{"formula": "3C-carborundum", "sg": "F-43m", "xc": "EDIP (force field)", "E − E(P63mc, form 1) [meV/atom]": 0.00}